| Formula | Symmetry | Method | Modulus of rigidity (G) [GPa] | E [GPa] |
|---|---|---|---|---|
| CuAl2AsSe2 | I-4m2 | DFT-r2SCAN | 35 | 90 |
| NiBi2O6 | P42/mnm | r²SCAN+U | 67 | 175 |
| BeTl2GeTe4 | I-42m | r²SCAN+rVV10 | 17 | 42 |
| VIr8Cu8Sr15O48 | P1 | r²SCAN+U | 46 | 123 |
| Hg2Ti5C3 | R-3m | DFT-PBEsol | 88 | 223 |
| Sc4As3Te | Cmmm | r²SCAN+rVV10 | 60 | 146 |
| Ba3AlAs3 | Cmce | DFT-r2SCAN | 20 | 50 |
| Sc5Te8 | C2/m | DFT-r2SCAN | 18 | 47 |